{"formula": "(101) surface of α-cristobalite SiO2 with 4.9 Q³ silanols/nm²", "case": "band of the O-H stretch of OH bonded to Si (one mode per cell) at the reacting site after the step O-HfCl3* + HCOOH → O-HfCl2(O2CH)* + HCl (earlier: HfCl4 binds at O-H and loses Cl as HCl), A_cell = 1.6 nm²", "xc": "rev-vdW-DF2", "remark": "the product may have lower forms", "average interatomic distance in the bonds that stretch [Å]": 0.973}